Calculated properties

When Pt3SrGe2 (space group #191) is calculated with r2SCAN, the colour CIELAB (L*) is 80, the colour CIELAB (a*) is 0.00, the colour CIELAB (b*) is 13 and the colour CIELAB (C*) is 13.
When In3Ir2Zr2Hf (space group #38) is calculated with r2SCAN, the interband ε2 (0.5 eV) is 39, the interband ε2 (0.75 eV) is 44, the interband ε2 (1 eV) is 53, the interband ε2 (1.25 eV) is 39, the interband ε2 (1.5 eV) is 29 and the interband ε2 (2 eV) is 27.
We ran r2SCAN on La6Ag5In (space group Cmmm) and found that its interband ε2 (3 eV) is 8.0 and its interband ε2 (5 eV) is 6.9.
We ran r2SCAN+rVV10 shifted to the HSE06 gap on GaAgI3Br (space group #1) and found that its onset of direct absorption at 1 per μm is 3.54 eV, its calculated onset above band gap is 0.07 eV, its onset of direct absorption at 10 per μm is 3.84 eV, its direct absorption at 589 nm is 0.00 per μm and its efficiency of an ideal solar cell 0.5 μm thick by direct absorption is 1.1 %.